DFT results

Crystal, Symmetry, Functional, Result
PtPdNi, #44, DFT-PBE, volume 14.1 Å³/atom
Mn2CoKS4, #13, DFT (r2SCAN), volume 25.6 Å³/atom
OsTi2, #139, the learned potential PET-MAD, "height above the crystal of the lowest other structure found, in a learned potential at its own relaxed structures -4 meV per atom"
CrMnLiCl6, #146, DFT (r2SCAN), lead of parallel spins over the best other order -15 meV per magnetic atom
TmIrPt2B, P4mm, DFT-PBE, formation energy -0.76 eV/atom
FeMnLuO4, #160, r2SCAN+U+rVV10, volume 12.4 Å³/atom
CoSrI4, #88, r2SCAN+U+rVV10, net magnetic moment 0.00 μB/atom
Co2FeMnP2, #31, DFT-PBE, largest atomic moment 2.62 μB; magnetisation 0.89 T; size of the spin polarisation at Fermi level 18 %; lead of parallel spins over the best other order 123 meV per magnetic atom